DFT results

chlorine-passivated Si(111) surface with one Cl per outermost Si atom, F atom (bonded to Si of the surface; F-surface Si 1.60 Å) of reacted ClF3 (split into Cl (on Si), 2 × F (on Si) and Cl2FSi (with Cl2Si from the slab, with no bond to the surface)), adsorption density 0.87 nm⁻² | PBEsol ΔSCF on r²SCAN+rVV10 geometries (remark: not checked against measurements; other products may be lower) | core-level F 1s binding-energy shift (relative to F bonded to Cl in gaseous ClF3, a mean over 3 such atoms): -2.38 eV
amorphous HfO2 bearing 6.7 OH groups per square nanometer, F atom (bonded to C, and to Hf of the surface) of intact adsorbed CF2, adsorption density 0.84 nm⁻² | HSE06 ΔSCF on r²SCAN+rVV10 geometries (remark: not checked against measurements; one small patch, and a learned potential made the glass; partly dissociated, with a bond stretched by over 18%; at best metastable, as a reacted form is lower; a bond of the surface opens) | core-level F 1s binding-energy shift (relative to F bonded to C in gaseous CF2): -5.82 eV
clean NiSi(010) surface (indexed in Pnma with b as the shortest axis), F atom (bonded to Ta, and to Ni of the surface) of intact adsorbed TaF5, adsorption density 0.89 nm⁻² | PBEsol ΔSCF on r²SCAN+rVV10 geometries (remark: not checked against measurements; the thin slab distorts; the surface is metastable, as it has a lower form; partly dissociated, with a bond stretched by over 18%; at best metastable, as a reacted form is lower) | core-level F 1s binding-energy shift (relative to F bonded to Ta in gaseous TaF5, a mean over 5 such atoms, after adding the adsorbate-free surface's work function): -3.33 eV
hydroxylated m-ZrO2(-111) slab with 4.5 bridge-bonded OH per nm² of surface, F atom (bonded to Hf; one of 2 alike) of intact adsorbed HfF4, adsorption density 0.75 nm⁻² | r²SCAN ΔSCF on r²SCAN+rVV10 geometries (remark: not checked against measurements; a bond of the surface opens) | core-level F 1s binding-energy shift (relative to F bonded to Hf in gaseous HfF4): -3.03 eV | initial-state part of the F 1s shift (relative to F bonded to Hf in gaseous HfF4): -1.74 eV | final-state (screening) part of the F 1s shift (relative to F bonded to Hf in gaseous HfF4): -1.29 eV
tetragonal SnO, defect pair of the oxygen vacancy and oxygen-site fluorine, charge +1, atom: F with 4 Sn at 2.30 to 2.44 Å and 3 O at 2.57 to 2.62 Å, part of the defect | HSE06 ΔSCF on r²SCAN geometries (remark: such values missed their lab check, which had only other elements) | core-level F 1s binding-energy shift (relative to F on O's site at charge +1): -0.14 eV
amorphous Al2O3 with 7.2 OH per nm², F atom (bonded to Ta; one of 4 alike) of intact adsorbed TaF5, coverage 0.90 per nm² | HSE06 ΔSCF on r²SCAN+rVV10 geometries (remark: not checked against measurements; one small patch, and a learned potential made the glass; the surface is metastable, as it has a lower form; a bond of the surface opens) | core-level F 1s binding-energy shift (relative to F bonded to Ta in gaseous TaF5, a mean over 5 such atoms): -3.61 eV
hafnon (HfSiO4), defect pair of hafnium-site lanthanum and oxygen-site fluorine, charge 0, atom: F with 1 Si at 1.65 Å, 1 La at 2.40 Å and 1 Hf at 2.43 Å, part of the defect | r²SCAN ΔSCF (remark: such values missed their lab check, which had only other elements) | core-level F 1s binding-energy shift (relative to F on O's site at charge +1): -0.38 eV | initial-state part of the F 1s shift (relative to F on O's site at charge +1): -0.46 eV | final-state (screening) part of the F 1s shift (relative to F on O's site at charge +1): 0.08 eV
clean (10-10) surface of GaN, F atom (bonded to W, and to Ga of the surface; F-W 2.07 Å, F-surface Ga 1.98 Å) of intact adsorbed WF6, adsorption density 1.01 nm⁻² | PBEsol ΔSCF on r²SCAN+rVV10 geometries (remark: not checked against measurements; partly dissociated, with a bond stretched by over 18%) | core-level F 1s binding-energy shift (relative to F bonded to W in gaseous WF6): -2.86 eV
clean Al(111), F atom (bonded to C; F-C 1.38 Å; one of 4 alike) of intact adsorbed hexafluorobutadiene, adsorption density 0.91 nm⁻² | RPBE ΔSCF on r²SCAN+rVV10 geometries (remark: not checked against measurements; at best metastable, as a reacted form is lower) | core-level F 1s binding-energy shift (relative to F bonded to C in gaseous C4F6, F-C 1.31 Å, after adding the adsorbate-free surface's work function): -4.80 eV
clean (110) surface of NiAl, F atom (bonded to Al of the surface) of reacted SF4 (split into S (on Al and Ni), 2 × F (on Al and Ni) and 2 × F (on Al)), adsorption density 1.08 nm⁻² | r²SCAN ΔSCF on r²SCAN+rVV10 geometries (remark: not checked against measurements; other products may be lower) | core-level F 1s binding-energy shift (relative to F bonded to S in gaseous SF4, a mean over 4 such atoms, after adding the adsorbate-free surface's work function): -5.05 eV | initial-state part of the F 1s shift (relative to F bonded to S in gaseous SF4, a mean over 4 such atoms, after adding the adsorbate-free surface's work function): -1.98 eV | final-state (screening) part of the F 1s shift (relative to F bonded to S in gaseous SF4, a mean over 4 such atoms, after adding the adsorbate-free surface's work function): -3.07 eV
gaseous niobium pentafluoride (NbF5), F atom (bonded to Nb; F-Nb 1.87 Å; one of 2 alike), isolated gas-phase molecule | all-electron r²SCAN ΔSCF on r²SCAN+rVV10 geometries (remark: its lab check passed, but lacked some of these elements) | core-level F 1s binding-energy shift (relative to F bonded to H in gaseous HF): -1.85 eV
Si0.5Ge0.5(100), with OH on each dimer's Si and H on its Ge, on alternate sides of the row, F atom (bonded to Si of the surface; F-surface Si 1.59 Å) of reacted ClF3 (split into Cl (on Si) and 3 × F (on Si)), coverage 0.82 per nm² | r²SCAN ΔSCF on r²SCAN+rVV10 geometries (remark: not checked against measurements; one random arrangement of the alloy; other products may be lower) | core-level F 1s binding-energy shift (relative to F bonded to Cl in gaseous ClF3, a mean over 3 such atoms): -2.29 eV | initial-state part of the F 1s shift (relative to F bonded to Cl in gaseous ClF3, a mean over 3 such atoms): -1.35 eV | final-state (screening) part of the F 1s shift (relative to F bonded to Cl in gaseous ClF3, a mean over 3 such atoms): -0.94 eV